{"compound": "fergusonite gadolinium orthoniobate", "system": "neutral V_{O} defect, at (0.24, 0.47, 0.2), Wyckoff 8f, μ_O at the O-rich limit", "method": "DFT (r2SCAN)", "formation energy [eV]": 6.08}
{"compound": "As8Se3", "space_group": "R-3m, no. 166", "system": "neutral V_{As} defect, 6c position, (x, y, z) = (0, 0, 0.36), arsenic-rich environment", "method": "r²SCAN+rVV10", "formation energy [eV]": -0.43}
{"compound": "Zr3Al3N (zirconium aluminum nitride)", "space_group": "Fd-3m, no. 227", "system": "neutral V_{Zr} defect, Zr-rich growth conditions", "method": "DFT (r2SCAN)", "formation energy [eV]": 3.79}
{"compound": "NdRh2P2 (neodymium rhodium phosphide)", "space_group": "P4/nmm, no. 129", "system": "neutral V_{P} defect, 2b lattice site, (x, y, z) = (0.75, 0.25, 0.5), P-rich chemical potential limit", "method": "DFT (r2SCAN)", "formation energy [eV]": 1.20}
{"compound": "Sc3MnGa3Ge2 (scandium manganese gallium germanide)", "space_group": "P-62m, no. 189", "system": "neutral V_{Sc} defect, Sc-rich growth conditions", "method": "DFT (r2SCAN)", "formation energy [eV]": 2.46}
{"compound": "Y5Ir2O12 (yttrium iridium oxide)", "space_group": "C2/m, no. 12", "system": "neutral V_{Y} defect, 4i site at (0.31, 0, 0.67), Y-rich conditions", "method": "DFT (r2SCAN)", "formation energy [eV]": 10.43}
{"compound": "Rb2BaCr2O8 (rubidium barium chromium oxide)", "space_group": "R-3m, no. 166", "system": "neutral V_{Cr} defect, Cr-rich growth conditions", "method": "DFT (r2SCAN)", "formation energy [eV]": 10.35}
{"compound": "ScZr4N5 (scandium zirconium nitride)", "space_group": "I4/m, no. 87", "system": "neutral V_{Zr} defect, Zr-rich growth conditions", "method": "DFT (r2SCAN)", "formation energy [eV]": 2.99}